- clean silicon (001) 2×1 surface with SB steps of the rebonded type, reaction SbH3(g) → SbH2* + H* (dissociative adsorption) at two neighbouring rebonded atoms at a step's foot (bare Si and bare Si), surface supercell of 4.73 nm²: r2SCAN+rVV10 (remark: a structure isn't fully relaxed; the steps were kept buckled, though a level form with spins is lower in some methods) length of the newly formed Sb-Si bond in the product 2.59 angstrom, length of the newly formed H-Si bond in the product 1.49 angstrom